At the HSE06 level, scheelite-type CaMoO₄ (I4₁/a) ((110) biaxial strain, ε = -0.5%) shows a lattice constant c of 11.40 Å, a density of 4.247 g/cm³, a mean distance to the nearest neighbour of 1.876 Å, a shortest distance from O to its first shell of neighbours of 1.761 Å, a longest distance from O to its first shell of neighbours of 1.763 Å and a strain normal to the (110) plane of 0.407 %. In the lab, unstrained CaMoO4 (H0_4, I41/a) shows a = 5.24, c = 11.46 Å. In the lab, unstrained CaMoO4 (tetragonal, I41/a) shows a density of 4.35 g/cm³ (298 K).

According to r²SCAN, Y3RuAl3Sn2 (P-62m) (remark: doubtful) has a phonon-limited resistivity at 300 K of 102.2 μΩ cm.